clean amorphous Al2O3 surface, N atom (in C4H12NSi; bonded to 2 C and Si, and to Al of the surface) of reacted SiMe3(NMe2) (split into C4H12NSi (on Al and O) and CH3 (on Al)), θ = 0.90 nm⁻² by PBEsol ΔSCF on r²SCAN+rVV10 geometries (remark: not checked against measurements; one small patch, and a learned potential made the glass; other products may be lower) -> ΔBE(N 1s) vs. N bonded to 2 C and 1 Si in Me3SiNMe2(g) 1.38 eV
Al2O3 on Al0.25Ga0.75N(0001), N atom (bonded to 1 Al at 1.89 Å and 3 Ga at 1.95 to 1.97 Å; 3.9 Å from the defect's centre; 6.1 Å into the Al0.25Ga0.75N from the interface at the N face (000-1) of Al0.25Ga0.75N) at interstitial H (charge -1; 4.8 Å into the Al0.25Ga0.75N from the interface at the N face (000-1) of Al0.25Ga0.75N) in a stack by r²SCAN ΔSCF on HSE06 geometries (remark: atoms' shifts narrowly missed their lab check; one small model of the interface; the glass has partly ordered) -> N 1s binding energy minus its average over interior sites of the Al0.25Ga0.75N without the defect -0.29 eV
clean (-111)-oriented monoclinic HfO2 surface, N atom (bonded to 2 C and Zr, and to Hf of the surface; N-C 1.46 to 1.48 Å, N-Zr 2.37 Å, N-surface Hf 2.37 Å) of intact adsorbed ZrCp(NMe2)3, θ = 0.76 nm⁻² by HSE06 ΔSCF on r²SCAN+rVV10 geometries (remark: not checked against measurements) -> ΔEB(N 1s) referenced to the mean of 3 N atoms bonded to 2 C and Zr in gas-phase CpZr(NMe2)3 0.47 eV
beta-trisilicon tetranitride, (Si_N + Mg_Si) complex, charge -1, on the N site with 3 Si at 1.73 Å, atom: N with 2 Si at 1.63 to 1.64 Å and 1 Mg at 1.94 Å, 1.9 Å from the defect by PBEsol ΔSCF on r²SCAN geometries (remark: such values missed their lab check) -> N 1s core-level shift relative to the same site in the perfect crystal -2.26 eV, N 1s binding energy minus its site-averaged value in the defect-free lattice -2.16 eV
wurtzite gallium mononitride (#186), (Sc_Ga + O_N) complex, charge +1, atom: N with 3 Ga at 1.94 to 1.95 Å and 1 Sc at 2.06 Å, 2.1 Å from the defect by HSE06 ΔSCF on r²SCAN geometries (remark: such values missed their lab check) -> N 1s XPS chemical shift relative to the defect-free host 0.07 eV
AlN(10-10) with coadsorbed NH2 and H, one on each first-layer Al and N atom, respectively, N atom (in C6H18N3Sn; bonded to 2 C and Sn; accepting an H bond from N) of the adsorbed product of the step N-H* + Sn(NMe2)4 → N-Sn(NMe2)3* + HNMe2, θ = 1.08 nm⁻² by r²SCAN ΔSCF on r²SCAN+rVV10 geometries (remark: not checked against measurements; the product may have lower forms) -> N 1s core-level shift (CLS) referenced to N with 2 C and one Sn as bonded neighbors in the isolated Sn(NMe2)4 molecule -1.54 eV, initial-state contribution to the N 1s core-level shift relative to N bonded to 2 C and Sn in gas-phase Sn(NMe2)4 -0.48 eV, final-state component of the N 1s XPS shift relative to N with 2 C and Sn neighbors in gaseous tetrakis(dimethylamido)tin -1.06 eV
Si3N4 on the polar faces of Al0.25Ga0.75N, N atom (bonded to 3 Si at 1.71 to 1.77 Å; 5.1 Å from the defect's centre; 3.9 Å into the amorphous Si3N4 from the interface at the metal face (0001) of Al0.25Ga0.75N) at an N vacancy (charge +1; 1.2 Å into the amorphous Si3N4 from the interface at the metal face (0001) of Al0.25Ga0.75N) in a stack by r²SCAN ΔSCF on HSE06 geometries (remark: atoms' shifts narrowly missed their lab check; one small model of the interface) -> N 1s core-level shift relative to the same atom in the defect-free structure 0.31 eV
rock-salt magnesium monoxide, (Sc_Mg + N_O) complex, charge 0, atom: N with 1 Sc at 2.00 Å and 5 Mg at 2.10 Å, part of the defect by PBEsol ΔSCF on r²SCAN geometries (remark: such values missed their lab check) -> N 1s core-level shift with respect to N_O in the -1 charge state 1.05 eV
bare (110) face of RuAl, N atom (in C8H24N4Ta; bonded to 2 C and Ta, and to Ru of the surface; one of 2 alike) of reacted Ta(NMe2)5 (split into C8H24N4Ta (on Al and Ru), C2H5N (on Al and Ru) and H (on Ru)), θ = 1.00 nm⁻² by r²SCAN ΔSCF on r²SCAN+rVV10 geometries (remark: not checked against measurements; other products may be lower) -> core-level N 1s binding-energy shift (relative to N bonded to 2 C and Ta in gaseous Ta(NMe2)5, a mean over 5 such atoms, after adding the adsorbate-free surface's work function) 0.36 eV, initial-state part of the N 1s shift (relative to N bonded to 2 C and Ta in gaseous Ta(NMe2)5, a mean over 5 such atoms, after adding the adsorbate-free surface's work function) 2.43 eV, final-state (screening) part of the N 1s shift (relative to N bonded to 2 C and Ta in gaseous Ta(NMe2)5, a mean over 5 such atoms, after adding the adsorbate-free surface's work function) -2.07 eV
bare Mo(110), N atom (bonded to 2 C and Si) of intact adsorbed SiH2(NMe2)2, coverage 0.89 per nm² by r²SCAN ΔSCF on r²SCAN+rVV10 geometries (remark: not checked against measurements) -> core-level N 1s binding-energy shift (relative to N bonded to 2 C and Si in gaseous SiH2(NMe2)2, after adding the adsorbate-free surface's work function) -0.95 eV, initial-state part of the N 1s shift (relative to N bonded to 2 C and Si in gaseous SiH2(NMe2)2, after adding the adsorbate-free surface's work function) 1.28 eV, final-state (screening) part of the N 1s shift (relative to N bonded to 2 C and Si in gaseous SiH2(NMe2)2, after adding the adsorbate-free surface's work function) -2.23 eV
slab of GaN with Si3N4-covered polar faces, N atom (bonded to 3 Ga at 1.86 to 1.91 Å; 2.9 Å from the defect's centre; 1.0 Å into the GaN from the interface at the N face (000-1) of GaN) at an N vacancy (charge -1; 3.3 Å into the GaN from the interface at the N face (000-1) of GaN) in a stack by r²SCAN ΔSCF on HSE06 geometries (remark: atoms' shifts narrowly missed their lab check; one small model of the interface) -> N 1s core-level shift relative to the same atom in the defect-free structure -0.50 eV
hydroxylated monoclinic ZrO2(001), with 7.5 bridging OH per nm², N atom (in C8H26HfN4; bonded to H, 2 C and Hf) of reacted Hf(NMe2)4 (turned into C8H26HfN4 (with H2 from the slab, on O)), coverage 0.93 per nm² by HSE06 ΔSCF on r²SCAN+rVV10 geometries (remark: not checked against measurements; other products may be lower) -> N 1s binding energy minus that of N bonded to 2 C and one Hf in Hf(NMe2)4 gas 2.39 eV